Q: What does r²SCAN+rVV10 give for a lone Ru ad-atom on Nb(100) (remark: this method missed its lab check on barriers)?
A: The E_a for exchange with a surface atom is 1.746 eV.

Q: What does RPBE give for an isolated Cu adatom on 1 ML pseudomorphic Pd/Cu(100) (remark: not checked against measurements; the adatom is partly embedded, or the surface buckles under it; probably depends on the cell's size; the added element's arrangement is assumed)?
A: The E_a for exchange with a surface atom is 1.021 eV.

Task: estimate the r²SCAN+rVV10 result for a single Cu adatom on one layer of pseudomorphic Co on Ru(0001) (remark: not checked against measurements; a lower site may have been missed; the added element's arrangement is assumed).
Answer: E_a for exchange with a surface atom 0.516 eV

Task: estimate the RPBE result for a single Ir adatom on Ir(111) with Si in a quarter of its top layer (remark: not checked against measurements; probably depends on the cell's size; the added element's arrangement is assumed).
Answer: E_a for exchange with a surface atom 0.329 eV

Q: What does r²SCAN+rVV10 give for the Mo monomer on Co(0001) with a quarter of the first-layer atoms replaced by Sn (remark: not checked against measurements; the adatom is metastable, as it's lower once it enters or rearranges the surface; the program warned about an electronic state; the added element's arrangement is assumed)?
A: The E_a for exchange with a surface atom is 1.444 eV.

Task: estimate the RPBE result for the Mo monomer on W(110) with a quarter of the first-layer atoms replaced by Bi (remark: not checked against measurements; the adatom is metastable, as it's lower once it enters or rearranges the surface; it may sink or react before it hops; the added element's arrangement is assumed).
Answer: E_a for exchange with a surface atom 0.677 eV

Task: estimate the r²SCAN+rVV10 result for a single Ru adatom on Mo(110) with Ni in a quarter of its top layer (remark: not checked against measurements; the added element's arrangement is assumed).
Answer: E_a for exchange with a surface atom 1.041 eV

Task: estimate the r²SCAN+rVV10 result for a lone Mo ad-atom on Al(111) (remark: this method missed its lab check on barriers; a lower route may have been missed; functionals disagree on its spin).
Answer: E_a for exchange with a surface atom 0.634 eV